{"compound": "rhombohedral Lu6IrO12", "space_group": "No. 148", "method": "DFT-r2SCAN", "K0 [GPa]": 164}
{"compound": "LaSc2MgAu4", "space_group": "R-3m", "method": "DFT-r2SCAN", "absolute value of the nuclear quadrupole coupling constant of scandium [MHz]": 22.9, "highest pure quadrupole resonance frequency of scandium [MHz]": 4.92, "principal component of the electric field gradient at the magnesium site [×10²¹ V/m²]": -0.28, "EFG asymmetry parameter η at the Mg site": 0.00, "absolute value of the nuclear quadrupole coupling constant of magnesium [MHz]": 1.34, "highest pure quadrupole resonance frequency of magnesium [MHz]": 0.403}
{"compound": "Y2AuSi", "space_group": "P21/m", "method": "DFT-r2SCAN", "Y 4d orbital occupancy per atom": 2.0, "barycentre of the filled part of the Y 4d band referenced to the Fermi energy [eV]": -2.34, "Au 5d orbital occupancy per atom": 9.5, "barycentre of the filled part of the Au 5d band referenced to the Fermi energy [eV]": -5.34, "Si 3p orbital occupancy per atom": 3.4, "barycentre of the filled part of the Si 3p band referenced to the Fermi energy [eV]": -2.28}
{"compound": "tetragonal SrPr2Sc2O7", "space_group": "No. 139", "method": "r2SCAN shifted to the HSE06 gap", "remark": "4f levels left out", "direct-transition absorption onset at α = 1 × 10⁴ cm⁻¹ [eV]": 5.66, "computed offset of the absorption onset above the band gap [eV]": 0.59, "direct-transition absorption onset at α = 10 × 10⁴ cm⁻¹ [eV]": 6.22, "absorption coefficient at 589 nm from direct transitions [per μm]": 0.00, "photovoltaic efficiency limit of a 0.5 μm film from direct optical transitions [%]": 0.0}
{"compound": "orthorhombic ScCo2Zn10", "space_group": "No. 63", "method": "DFT-r2SCAN", "principal component of the electric field gradient at the scandium site [×10²¹ V/m²]": 1.32, "EFG asymmetry parameter η at the Sc site": 0.31, "absolute value of the nuclear quadrupole coupling constant of scandium [MHz]": 7.03, "highest pure quadrupole resonance frequency of scandium [MHz]": 1.49, "principal component of the electric field gradient at the cobalt site [×10²¹ V/m²]": 2.64, "EFG asymmetry parameter η at the Co site": 0.86}
{"compound": "tetragonal EuGd4N5", "space_group": "No. 139", "method": "DFT-r2SCAN", "V/N [Å^3/atom]": 15.5}
{"compound": "tetragonal CaCoSn3", "space_group": "No. 107", "method": "DFT-r2SCAN", "absorption cross section per unit volume of a small sphere in water from 400 to 700 nm [μm²/μm³]": 14, "absorption cross section per unit volume of a small sphere in water from 700 to 1350 nm [μm²/μm³]": 4.2}
{"compound": "orthorhombic GdAcO3", "space_group": "No. 62", "method": "DFT-r2SCAN", "Ac 5f orbital occupancy per atom": 0.4, "VBM-referenced center of mass of the occupied Ac 5f partial DOS [eV]": -1.29, "O 2p orbital occupancy per atom": 4.8, "VBM-referenced center of mass of the occupied O 2p partial DOS [eV]": -1.37}